Task: estimate the r²SCAN+rVV10 result for the reaction Ru(chd)(CO)3 → Ru(chd)(CO)2* + CO (Ru(chd)(CO)3 = tricarbonyl(1,3-cyclohexadiene)ruthenium) at a full inhibitor layer of trimethoxy(propyl)silane (bound by Si(nPr)(OMe)3 + H* → SiC5H13O2* + CH4O; 2.8 per nm²), less one molecule per cell, on amorphous SiO2 surface bearing 4.1 OH groups per nm² (slab cell with a surface area of 1.45 nm²) (remark: an unconfirmed saddle; one patch of a glass that a learned potential made; the slab has a lower form).
Answer: d(Ru–O) of the reacting pair at the TS 2.62 Å and d(Ru–C) of the reacting pair at the TS 2.75 Å

Q: What does HISS give for Hf-site Ta in o-HfO2 (No. 29) (overall spin moment 2 μB when the defect charge is -1, 1 μB when it is -2) (remark: one charge is never the lowest (negative U); such values missed their lab check)?
A: The vertical absorption energy for exciting an electron from the defect at charge -2 to the conduction band is 2.61 eV and the vertical PL energy, valence band hole captured by the defect at q = -2 is 4.36 eV.

Task: estimate the LAK on r²SCAN geometries result for an In atom (bonded to 5 O and 1 H; to 5 O without the defect; 1.95 Å from the defect) at interstitial H (charge -1; as H on metal; nearest metals Zn at 1.7 Å, In at 2.0 Å, Ga at 2.4 Å, Zn at 3.0 Å and Ga at 3.1 Å) in amorphous InGaZnO4 generated with a cooling rate of 3 K/ps (remark: such values missed their lab check, which had only other elements; a learned potential made the glass; usually not the lowest form at this charge; the sign means little, as η is near 1).
Answer: ¹¹⁵In NQCC (C_Q) 222 MHz

Q: What does RPBE give for interstitial H in Ru (P63/mmc) (remark: not checked against measurements)?
A: The defect formation energy relative to the lowest-energy H site is 0.00 eV.

Q: What does HSE06-D3(BJ)//r²SCAN+rVV10 give for the reaction SiH2Cl2(g) → SiHCl2* + H* (dissociative adsorption) at the two atoms of one dimer (bare Si and bare Si) on otherwise Cl-passivated Si(001)-2×1 surface (lateral cell area of 2.36 nm²) (remark: not checked against measurements)?
A: The adsorption energy before reaction (negative if bound) is -0.83 eV and the reaction energy from separated reactants to product is -2.45 eV.